CuSeO<sub>4</sub> in Pnma
functional: r²SCAN+U+rVV10
theoretical density: 4.73 g cm⁻³
E<sub>compound</sub> − E<sub>competing</sub> phases: -55 meV atom⁻¹

K<sub>6</sub>MgTa<sub>2</sub>(PO<sub>4</sub>)<sub>6</sub> in P3
functional: r²SCAN+rVV10
theoretical density: 3.39 g cm⁻³
E<sub>compound</sub> − E<sub>competing</sub> phases: 28 meV atom⁻¹
cohesion energy: 5.55 eV atom⁻¹

Ba<sub>5</sub>Zn<sub>3</sub> in I4/mcm
functional: GGA-PBEsol
theoretical density: 4.83 g cm⁻³
E<sub>compound</sub> − E<sub>competing</sub> phases: 55 meV atom⁻¹
total DOS at the Fermi energy: 1.57 per eV per atom

Mg<sub>2</sub>Hf<sub>3</sub>Se<sub>8</sub> in P2<sub>1</sub>3
functional: r²SCAN+rVV10
theoretical density: 6.14 g cm⁻³
E<sub>compound</sub> − E<sub>competing</sub> phases: 39 meV atom⁻¹
cohesion energy: 4.97 eV atom⁻¹

Sr<sub>2</sub>ZnTeO<sub>6</sub> in P2<sub>1</sub>/c
functional: r²SCAN
theoretical density: 6.13 g cm⁻³
E<sub>compound</sub> − E<sub>competing</sub> phases: 6 meV atom⁻¹
cohesion energy: 4.67 eV atom⁻¹

beta-Cu<sub>2</sub>V<sub>2</sub>O<sub>7</sub> in C2/c
functional: r²SCAN+U+rVV10
theoretical density: 3.92 g cm⁻³
E<sub>compound</sub> − E<sub>competing</sub> phases: 14 meV atom⁻¹
experiment: density 3.869 g/cm³ (β (ziesite), calculated from X-ray cell)

Eu2Te4O11 in C2/c
functional: r²SCAN
theoretical density: 6.41 g cm⁻³
E<sub>compound</sub> − E<sub>competing</sub> phases: -9 meV atom⁻¹
cohesion energy: 4.41 eV atom⁻¹

Na<sub>2</sub>TiS<sub>3</sub> in C2/m
functional: r²SCAN+rVV10
theoretical density: 2.74 g cm⁻³
E<sub>compound</sub> − E<sub>competing</sub> phases: -45 meV atom⁻¹
cohesion energy: 4.25 eV atom⁻¹

Sr<sub>3</sub>GaTe<sub>4</sub> in R-3m
functional: r²SCAN
theoretical density: 4.65 g cm⁻³
E<sub>compound</sub> − E<sub>competing</sub> phases: 34 meV atom⁻¹
cohesion energy: 3.77 eV atom⁻¹

CdInAlSnN<sub>4</sub> in I-4
functional: r²SCAN
theoretical density: 6.35 g cm⁻³
cohesion energy: 4.04 eV atom⁻¹

Sr<sub>2</sub>CrGeO<sub>6</sub> in Fm-3m
functional: r²SCAN+U
theoretical density: 5.91 g cm⁻³

Mg<sub>3</sub>WO<sub>6</sub> in Pa-3
functional: r²SCAN
theoretical density: 4.95 g cm⁻³
cohesion energy: 5.72 eV atom⁻¹

MgInF5 in C2/c
functional: r²SCAN
theoretical density: 4.25 g cm⁻³
E<sub>compound</sub> − E<sub>competing</sub> phases: 21 meV atom⁻¹
cohesion energy: 4.44 eV atom⁻¹

CuIn<sub>3</sub>P<sub>2</sub>Te<sub>2</sub> in P-4m2
functional: r²SCAN+rVV10
theoretical density: 5.46 g cm⁻³
cohesion energy: 3.35 eV atom⁻¹

GeAs in P63/m
functional: r²SCAN
theoretical density: 3.12 g cm⁻³
E<sub>compound</sub> − E<sub>competing</sub> phases: 18 meV atom⁻¹
cohesion energy: 3.42 eV atom⁻¹
experiment: GeAs (tetragonal high-pressure phase (distorted NaCl), quenched, I4mm): density 6.1 g/cm³ (X-ray density)

Pb<sub>7</sub>Ti<sub>3</sub>O<sub>7</sub>I<sub>12</sub> in P-3
functional: r²SCAN
theoretical density: 5.42 g cm⁻³
E<sub>compound</sub> − E<sub>competing</sub> phases: 39 meV atom⁻¹
cohesion energy: 3.94 eV atom⁻¹

Mg<sub>2</sub>ZrO<sub>4</sub> in P4<sub>1</sub>22
functional: r²SCAN
theoretical density: 4.10 g cm⁻³
E<sub>compound</sub> − E<sub>competing</sub> phases: 63 meV atom⁻¹
cohesion energy: 6.16 eV atom⁻¹

Ti5CuAl4 in P4/m, no spin
functional: r²SCAN
theoretical density: 4.37 g cm⁻³
cohesion energy: 4.53 eV atom⁻¹
total DOS at the Fermi energy: 0.909 per eV per atom

LiMg<sub>8</sub>Zn<sub>8</sub>Si<sub>16</sub>P<sub>31</sub> in P1
functional: LAK
theoretical density: 2.74 g cm⁻³
E<sub>compound</sub> − E<sub>competing</sub> phases: 56 meV atom⁻¹

In<sub>2</sub>SbAs in P4<sub>1</sub>2<sub>1</sub>2
functional: r²SCAN+rVV10
theoretical density: 5.37 g cm⁻³
E<sub>compound</sub> − E<sub>competing</sub> phases: 89 meV atom⁻¹
cohesion energy: 2.98 eV atom⁻¹

Mn<sub>5</sub>C<sub>2</sub> in C2/c
functional: r²SCAN
theoretical density: 6.85 g cm⁻³
cohesion energy: 4.48 eV atom⁻¹
total DOS at the Fermi energy: 0.369 per eV per atom
experiment: density 7.36 g/cm³ (X-ray)

CaNdNi<sub>4</sub>P<sub>4</sub> in P4/mmm
functional: r²SCAN
theoretical density: 6.25 g cm⁻³
E<sub>compound</sub> − E<sub>competing</sub> phases: -1 meV atom⁻¹
total DOS at the Fermi energy: 0.35 per eV per atom

CsTaF<sub>6</sub> in R-3m
functional: r²SCAN
theoretical density: 4.67 g cm⁻³
E<sub>compound</sub> − E<sub>competing</sub> phases: -60 meV atom⁻¹
cohesion energy: 5.27 eV atom⁻¹

LiAg<sub>24</sub>Ca<sub>7</sub>F<sub>48</sub> in Cm
functional: r²SCAN
theoretical density: 5.12 g cm⁻³
E<sub>compound</sub> − E<sub>competing</sub> phases: 65 meV atom⁻¹
cohesion energy: 3.61 eV atom⁻¹